compound & case & theory & remark & axial ¹⁸⁹Os hyperfine coupling b (A∥ = a + 2b) [MHz] \\
\hline
monoclinic hafnium(IV) oxide & Os-on-Hf substitution, charge +2, spin 1, about C1 symmetry, nucleus: Os with 7 O at 1.88 to 2.09 Å, part of the defect and with the most spin & PBEsol on HSE06 geometries & transition-metal guests' couplings missed their lab check; the orbital term is left out, and may be large; the isotropic part lacks core polarization & 22.1 \\